## CaHg3As6O18Br2 (space group P1), (001) facet
r2SCAN+rVV10 results
surface energy γ: 0.09 J m-2

## HgCd2TeSe2 (space group Imm2)
r2SCAN results
theoretical minimum direct energy gap: 0.36 eV

## Mn3B4 (space group Immm), (114) facet
r2SCAN results
surface energy γ: 2.42 J m-2

## KNaBi4V2O12 (space group P1)
r2SCAN+rVV10 results
heat of formation: -1.95 eV/atom